Computed values

We ran r2SCAN+rVV10 on wurtzite ZnO doped with 25% Ca on the cation sites ((0001) film at 0% biaxial strain, one quasi-random Zn36Ca12O48 cell) and found that its mean biaxial stress (tension positive) is 0.1 GPa. When La-doped tetragonal (P42/nmc) ZrO2 with La on 12.5% of cation sites and compensating vacancies on 3.12% of O sites (clamped to the polar phase's (001) plane at +2% biaxial strain, in its own lowest orientation, one quasi-random Zr28La4O62 cell) is calculated with r2SCAN+rVV10 (remark: the tetragonal cell is distorted, and is tetragonal only on average), the mean biaxial stress (tension positive) is 6.3 GPa. When P21/c HfO2 with N substituting on 3.12% of anion sites, charge-balanced by O vacancies at 1.56% site concentration (clamped to the polar phase's (111) plane at -2% biaxial strain, in its own lowest orientation, Hf32O61N2 cell) is calculated with r2SCAN+rVV10 (remark: the monoclinic phase is strongly distorted), the mean biaxial stress (tension positive) is -3.5 GPa.